DFT results

crystal; space group; system; method; remark; result
ZnTe; -; Re_Zn; DD-RSH-CAM; a charge may not be stable; most positive stable charge state 2 e
β-Si3N4; -; Rh_Si; DFT-HSE06; a further charge may be stable; most positive stable charge state 1 e
3C-SiC; F-43m; Sr on C's site; DFT-HSE06; a further charge may be stable; "most positive stable charge state 4 e; lowest stable charge state 0.00 e"
tetragonal HfO2; -; As_O; DD-RSH-CAM; "a further charge may be stable; this method missed its lab check"; "most positive stable charge state 7 e; lowest stable charge state -1 e"
InP; -; Ta_In; DD-RSH-CAM; -; "most positive stable charge state 2 e; lowest stable charge state 0.00 e"
3R-MoS2; No. 160; Cl_S, on the 3a site with 3 Mo neighbours at a mean 2.40 Å; DD-RSH-CAM; this method missed its lab check; most positive stable charge state 1 e
CuAu-ordered GaAlAs2; P-4m2; Au on Ga's site, an ordered alloy; DFT-HSE06; -; "most positive stable charge state 1 e; lowest stable charge state -2 e"
PbZrO3; Pbam; Au on Zr's site; r²SCAN with HSE06 band edges; a further charge may be stable; "most positive stable charge state 1 e; lowest stable charge state -3 e"